At the HISS level, an interstitial Au atom (Au_i) in baddeleyite-type HfO2 (total magnetization (μB): 0 for q = +3, 1 for q = +2) (remark: one charge is never the lowest (negative U); the host also self-traps holes; such barriers missed their lab check, and real ones can be far lower) shows a classical hole capture barrier at charge +2 from the configuration coordinate diagram of 0.36 eV and a Marcus barrier for hole capture in charge state +2 of 0.26 eV.
At the HSE06 level, Si-site Fe (Fe_Si) in low quartz (SiO2) (total magnetization (μB): 5 for q = -1, 4 for q = -2) (remark: such barriers missed their lab check, and real ones can be far lower) shows a classical e⁻ capture barrier (CCD curve crossing, q_initial = -1) of 0.03 eV and a nonradiative electron capture barrier in the Marcus approximation, charge state -1 before capture of 0.03 eV.
At the HSE06 level, a vacancy of Ga next to a vacancy of O in InGaZnO4 [P2/m] (with its cations ordered, on the O site with 2 Ga + 2 Zn neighbours at a mean 2.03 Å, net spin 1 μB at charge +2 and 2 μB at charge +1, in a metastable form at charge +1) (remark: one charge is never the lowest (negative U); one charge would lose its carrier to a band; from an extrapolated curve; such barriers missed their lab check, and real ones can be far lower) shows a classical e⁻ capture barrier (CCD curve crossing, q_initial = +2) of 0.30 eV, a nonradiative electron capture barrier in the Marcus approximation, charge state +2 before capture of 0.32 eV and a Marcus barrier for hole capture in charge state +1 of 0.65 eV.
According to HSE06, an O-site vacancy complexed with an interstitial H atom (V_O–H_i) in ZnO (zinc oxide) (overall spin moment 1 μB when the defect charge is +2, 0 μB when it is +1, metastable arrangement when it is +1) (remark: one charge is never the lowest (negative U); the pair isn't bound at some charges; such barriers missed their lab check, and real ones can be far lower) has a classical e⁻ capture barrier (CCD curve crossing, q_initial = +2) of 0.12 eV, a nonradiative electron capture barrier in the Marcus approximation, charge state +2 before capture of 0.09 eV, a classical hole capture barrier at charge +1 from the configuration coordinate diagram of 0.01 eV and a Marcus barrier for hole capture in charge state +1 of 0.01 eV.
According to r²SCAN, C-site B (B_C) in 4H-SiC [P6_3mc, No. 186] (at the k site of C, total magnetic moment 2 μ_B for q = +1 and 1 μ_B for q = 0) (remark: the carrier changes its orbital on the way; one charge would lose its carrier to a band; such barriers missed their lab check, and real ones can be far lower) has a classical hole capture barrier at charge 0 from the configuration coordinate diagram of 0.11 eV and a Marcus barrier for hole capture in charge state 0 of 0.10 eV.
According to HISS, N on the Al site (N_Al) in AlN (aluminum nitride) (overall spin moment 2 μB when the defect charge is -2, 1 μB when it is -3, metastable arrangement when it is -3) (remark: such barriers missed their lab check, and real ones can be far lower) has a classical e⁻ capture barrier (CCD curve crossing, q_initial = -2) of 0.02 eV, a nonradiative electron capture barrier in the Marcus approximation, charge state -2 before capture of 0.02 eV and a Marcus barrier for hole capture in charge state -3 of 1.40 eV.
According to r²SCAN, interstitial C in beta-Si3N4 [P63/m] (net spin 2 μB at charge 0 and 1 μB at charge -1) (remark: the carrier changes its orbital on the way; from an extrapolated curve; such barriers missed their lab check, and real ones can be far lower) has a classical hole capture barrier at charge -1 from the configuration coordinate diagram of 0.05 eV.
At the HISS level, interstitial F in monoclinic ZrO2 [P21/c] (net spin 2 μB at charge +1 and 1 μB at charge 0, in a metastable form at charge 0) (remark: the same atoms are lower as another defect; the host also self-traps holes; from an extrapolated curve; such barriers missed their lab check, and real ones can be far lower) shows a classical hole capture barrier at charge 0 from the configuration coordinate diagram of 0.03 eV and a Marcus barrier for hole capture in charge state 0 of 0.03 eV.
According to DD-r2SCAN, Ga-site Ni (Ni_Ga) in monoclinic Ga2O3 (Ga site in a shell of 6 O, mean radius 2.00 Å, charge states +1 and 0 with net moments of 0 μB and 1 μB respectively) (remark: a lower electronic state was found; the host also self-traps holes; such barriers missed their lab check, and real ones can be far lower) has a classical hole capture barrier at charge 0 from the configuration coordinate diagram of 0.01 eV and a Marcus barrier for hole capture in charge state 0 of 0.01 eV.
According to r²SCAN, Ga-site Os (Os_Ga) in GaN (gallium nitride) (total magnetization (μB): 1 for q = +2, 0 for q = +1) (remark: such barriers missed their lab check, and real ones can be far lower) has a classical e⁻ capture barrier (CCD curve crossing, q_initial = +2) of 0.88 eV, a nonradiative electron capture barrier in the Marcus approximation, charge state +2 before capture of 0.89 eV and a Marcus barrier for hole capture in charge state +1 of 0.02 eV.
According to DD-r2SCAN, a substitutional C atom complexed with an interstitial H atom (C_Ge–H_i) in Ge (overall spin moment 1 μB when the defect charge is 0, 0 μB when it is -1, metastable arrangement when it is -1) (remark: such barriers missed their lab check, and real ones can be far lower) has a classical e⁻ capture barrier (CCD curve crossing, q_initial = 0) of 0.00 eV, a nonradiative electron capture barrier in the Marcus approximation, charge state 0 before capture of 0.00 eV and a Marcus barrier for hole capture in charge state -1 of 0.12 eV.
According to DD-r2SCAN, a substitutional S atom complexed with an interstitial Ni atom (S_Si–Ni_i) in Si (total magnetization (μB): 0 for q = +2, 1 for q = +1) (remark: such barriers missed their lab check, and real ones can be far lower) has a classical hole capture barrier at charge +1 from the configuration coordinate diagram of 0.28 eV and a Marcus barrier for hole capture in charge state +1 of 0.33 eV.